Simulation summary

Crystal  Symmetry  System  Method  Result
scandium aluminum niobium oxide (Sc2AlNbO7)  C2/m  C2/m ordering, 0% unlike pairs  r²SCAN  optical absorption threshold at 10 per micron 4.647 eV; 589 nm reflectivity 11.83 %; real refractive index (589 nm) 2.049; extinction coefficient k at 589 nm 0.010; real refractive index (193 nm) 2.344; extinction coefficient k at 193 nm 0.838
Al3BNP3  Cm  under biaxial strain of -1% in the (010) plane  mBEEF  optical absorption threshold at 10 per micron 3.015 eV; 589 nm reflectivity 26.88 %; real refractive index (589 nm) 3.150; extinction coefficient k at 589 nm 0.100; real refractive index (193 nm) 2.206; extinction coefficient k at 193 nm 2.720
CdZn3O4  R-3m  -2% biaxial strain in the (0001) plane  HSE  optical absorption threshold at 10 per micron 3.737 eV; 589 nm reflectivity 13.60 %; real refractive index (589 nm) 2.168; extinction coefficient k at 589 nm 0.001; real refractive index (193 nm) 2.125; extinction coefficient k at 193 nm 0.698
PbSrSbBr  R3m  -  SCAN  optical absorption threshold at 10 per micron 1.772 eV; 589 nm reflectivity 33.74 %; real refractive index (589 nm) 3.601; extinction coefficient k at 589 nm 0.755; real refractive index (193 nm) 0.887; extinction coefficient k at 193 nm 1.244
RbBrI6  C2/m  with the lattice vectors of CsBrI6  r²SCAN  optical absorption threshold at 10 per micron 1.834 eV; 589 nm reflectivity 26.38 %; real refractive index (589 nm) 2.743; real refractive index (193 nm) 1.856; extinction coefficient k at 193 nm 0.268
Ca2YSbO6  Fm-3m  -  evGW0@r²SCAN  optical absorption threshold at 10 per micron 6.638 eV; 589 nm reflectivity 8.938 %; real refractive index (589 nm) 1.853; extinction coefficient k at 589 nm 0.000; real refractive index (193 nm) 2.476; extinction coefficient k at 193 nm 0.081
MgZnSSe  P6_3mc  -  Hartree-Fock  optical absorption threshold at 10 per micron 9.680 eV; 589 nm reflectivity 7.521 %; real refractive index (589 nm) 1.756; extinction coefficient k at 589 nm 0.000; real refractive index (193 nm) 1.898; extinction coefficient k at 193 nm 0.000
γ-bismuth pyrostannate  -  uniaxial [110] strain of -2%  r²SCAN  optical absorption threshold at 10 per micron 4.020 eV; 589 nm reflectivity 17.11 %; real refractive index (589 nm) 2.411; extinction coefficient k at 589 nm 0.000; real refractive index (193 nm) 2.163; extinction coefficient k at 193 nm 2.031
Zr2SiGeO8  I-4m2  -  SCAN+rVV10  optical absorption threshold at 10 per micron 5.585 eV; 589 nm reflectivity 11.53 %; real refractive index (589 nm) 2.028; extinction coefficient k at 589 nm 0.000; real refractive index (193 nm) 2.671; extinction coefficient k at 193 nm 0.829
As4Se2S3  C2/c  under uniaxial strain of -3.6% in the [100] direction, other dimensions fixed  MGGAC  optical absorption threshold at 10 per micron 2.274 eV; 589 nm reflectivity 30.80 %; real refractive index (589 nm) 3.447; real refractive index (193 nm) 2.101; extinction coefficient k at 193 nm 1.797
Al3B3N3SbP2  P31m  under biaxial strain of -0.75% in the (0001) plane  GGA-PBEsol  optical absorption threshold at 10 per micron 2.453 eV; 589 nm reflectivity 29.72 %; real refractive index (589 nm) 3.392; extinction coefficient k at 589 nm 0.129; real refractive index (193 nm) 2.683; extinction coefficient k at 193 nm 1.936
PbBF5  Pmn2_1  -  MGGAC  optical absorption threshold at 10 per micron 6.108 eV; 589 nm reflectivity 5.871 %; real refractive index (589 nm) 1.640; extinction coefficient k at 589 nm 0.000; real refractive index (193 nm) 2.124; extinction coefficient k at 193 nm 1.045